DFT results

Calculations on an atomically thin sheet of In4TeSeS2 with HSE06@PBE yield a calculated largest gap near E_F of 1.997 eV and a calculated energy gap between occupied and unoccupied states of 1.997 eV.

Calculations on Si3C (P-4m2) with DFT (PBEsol) yield a ρ of 2.734 g/cm^3, a mean NN distance of 2.054 angstrom, an average distance from C to its 4 nearest neighbors of 1.980 angstrom and an average distance from Si to its 4 nearest neighbors of 2.177 angstrom.